Task: estimate the DFT (PBEsol) result for TiMnFe2Ir2Al2 (P-4m2, No. 115) (ordered P-4m2 structure with 67% unlike-atom pairs).
Answer: volume 12.7 Å³/atom

Task: estimate the MS1 result for C5H5NO (P41212, No. 92) (at a pressure of 6 GPa).
Answer: hole mass (harmonic mean over directions) 2.517 m_e

Q: What does DFT (PBEsol) give for HfMnIrSn (F-43m, No. 216)?
A: The volume is 15.7 Å³/atom.

Q: What does DFT (PBEsol) give for In4NSb3 (R3m, No. 160) (at a pressure of 4.5 GPa)?
A: The volume is 27.2 Å³/atom.

Q: What does PBE+U give for Sr4TlV3O12 (I4/mmm, No. 139)?
A: The volume is 12.9 Å³/atom.

Task: estimate the r²SCAN+rVV10 result for W2Pb2S5Se3 (P3m1).
Answer: density 7.305 g/cm³, mean distance to the nearest neighbour 2.588 Å, lattice constant a 3.570 Å, lattice constant c 24.29 Å and mean distance from the Pb site to its 6 nearest neighbours 2.659 Å

Task: estimate the mBJ result for Sn3GeO8 (Pmmm, No. 47) (under biaxial strain of -1% in the (010) plane).
Answer: hole mass (harmonic mean over directions) 1.963 m_e

Task: estimate the PET-OMat-S (machine-learned potential) result for Hf2InN (R-3m, No. 166).
Answer: shear modulus (Hill average) 70.07 GPa, Young's modulus (Hill average) 179.8 GPa, elastic constant C11 250.6 GPa, elastic constant C12 81.38 GPa, elastic constant C13 87.79 GPa and elastic constant C33 227.4 GPa

Q: What does sX-LDA give for Ga6NP4As (P3m1, No. 156) (at a pressure of 5 GPa)?
A: The theoretical band gap is 0.00 eV.

Q: What does DFT (r2SCAN) give for Si13C (I-4m2) (on the lattice of Ge13C)?
A: The mean distance to the nearest neighbour is 2.383 Å and the mean distance from the Si site to its 4 nearest neighbours is 2.410 Å.

Task: estimate the DFT (r2SCAN) result for LaY2RhPd2Al3 (Amm2, No. 38) (uniaxial [001] strain of -3%).
Answer: density of states within about 0.2 eV of the Fermi level 0.602 states/eV per atom

Q: What does DFT (PBEsol) give for ZrSiS4 (I41/a, No. 88)?
A: The theoretical band gap is 0.50 eV.